Computed values

rhombohedral rubidium neptunium plutonium telluride (Rb₃NpPu₃Te₈) (R-3m); r²SCAN+rVV10; mean Rb Bader volume 30.4 Å³; mean Np Bader volume 22.5 Å³; mean Pu Bader volume 23.5 Å³; mean Te Bader volume 50.1 Å³
L10 PdAu; r2SCAN meta-GGA; mean Pd Bader volume 15.1 Å³; mean Au Bader volume 17.2 Å³
tetragonal GdCmV₂O₈ (I-4m2); r2SCAN meta-GGA; mean Gd Bader volume 14.1 Å³; mean Bader volume per curium atom 16.3 Å³; mean V Bader volume 7.5 Å³; mean O Bader volume 15.3 Å³
tetragonal Mg₂Ir₅B₂P (P4/mbm); r2SCAN meta-GGA; mean Mg Bader volume 5.0 Å³; mean Ir Bader volume 18.2 Å³; mean B Bader volume 6.5 Å³; mean P Bader volume 12.0 Å³
cubic intermetallic Sr₄Bi₃ (I-43d); r²SCAN+rVV10; mean Sr Bader volume 22.1 Å³; mean Bi Bader volume 56.5 Å³
cubic intermetallic PdAl₂ (Fm-3m); r2SCAN meta-GGA; mean Pd Bader volume 33.8 Å³; mean Al Bader volume 8.8 Å³
orthorhombic intermetallic Pd₂AgAu₃ (Fddd); r2SCAN meta-GGA; mean Pd Bader volume 15.5 Å³; mean Ag Bader volume 14.8 Å³; mean Au Bader volume 17.7 Å³
orthorhombic scandium copper silicide (ScCuSi) (Pnma); r2SCAN meta-GGA; mean Sc Bader volume 11.0 Å³; mean Cu Bader volume 15.0 Å³; mean Si Bader volume 20.6 Å³
K2C2O4·H2O (C2/c); r2SCAN meta-GGA; mean K Bader volume 19.1 Å³; mean H Bader volume 1.8 Å³; mean C Bader volume 4.9 Å³; mean O Bader volume 17.5 Å³
monoclinic Tl₂ReBr₄Cl₂ (C2/m); r²SCAN+rVV10; mean Tl Bader volume 30.1 Å³; mean Re Bader volume 14.2 Å³; mean Br Bader volume 31.6 Å³; mean Cl Bader volume 27.3 Å³
triclinic intermetallic Mg₂Ag₂Au₅ (P-1); r2SCAN meta-GGA; mean Mg Bader volume 5.8 Å³; mean Ag Bader volume 17.8 Å³; mean Au Bader volume 21.9 Å³
monoclinic lithium thallium uranium sulfide (LiTl₂U₂S₆) (C2/m); r²SCAN+rVV10; mean Li Bader volume 4.2 Å³; mean Tl Bader volume 31.3 Å³; mean U Bader volume 18.9 Å³; mean S Bader volume 31.3 Å³
Na2Ti4O9 (C2/m); r2SCAN meta-GGA; mean Na Bader volume 10.0 Å³; mean Ti Bader volume 7.1 Å³; mean O Bader volume 15.0 Å³
orthorhombic molybdenum iron boride (MoFe₂B) (Cmcm); r2SCAN meta-GGA; mean Mo Bader volume 13.5 Å³; mean Fe Bader volume 10.3 Å³; mean B Bader volume 8.7 Å³
Mn5Al (Cmmm); r2SCAN meta-GGA; mean Mn Bader volume 14.8 Å³; mean Al Bader volume 14.3 Å³
YMgFe4 (F-43m); r2SCAN meta-GGA; mean Y Bader volume 15.1 Å³; mean Mg Bader volume 6.3 Å³; mean Fe Bader volume 18.1 Å³
rhombohedral rubidium copper sulfide (Rb₃CuS₂) (R-3c); r²SCAN+rVV10; mean Rb Bader volume 30.9 Å³; mean Cu Bader volume 25.0 Å³; mean S Bader volume 40.2 Å³
orthorhombic sodium palladium gallium oxide (NaPdGaO₄) (Imma); r2SCAN meta-GGA; mean Na Bader volume 8.3 Å³; mean Pd Bader volume 11.7 Å³; mean Ga Bader volume 7.4 Å³; mean O Bader volume 13.4 Å³
C14H6CoKN2O8 (I41/a); r²SCAN+rVV10; mean K Bader volume 20.4 Å³; mean Co Bader volume 7.2 Å³; mean C Bader volume 8.1 Å³; mean O Bader volume 16.5 Å³; mean N Bader volume 10.8 Å³; mean H Bader volume 5.7 Å³
tetragonal intermetallic FeCu₂Zn (P4mm); r2SCAN meta-GGA; mean Fe Bader volume 11.9 Å³; mean Cu Bader volume 12.0 Å³; mean Zn Bader volume 12.3 Å³
RbTlHg2Cl8 (P-1); r²SCAN+rVV10; mean Rb Bader volume 29.1 Å³; mean Tl Bader volume 18.1 Å³; mean Hg Bader volume 23.9 Å³; mean Cl Bader volume 31.1 Å³
trigonal barium palladium phosphide (Ba₂Pd₁₂P₇) (P-3); r2SCAN meta-GGA; mean Ba Bader volume 22.2 Å³; mean Pd Bader volume 16.3 Å³; mean P Bader volume 15.6 Å³
cubic Si₇C (P-43m); r2SCAN meta-GGA; mean Si Bader volume 17.0 Å³; mean C Bader volume 19.0 Å³
monoclinic intermetallic TiPt₂Cu₂ (C2/m); r2SCAN meta-GGA; mean Ti Bader volume 9.0 Å³; mean Pt Bader volume 18.5 Å³; mean Cu Bader volume 11.6 Å³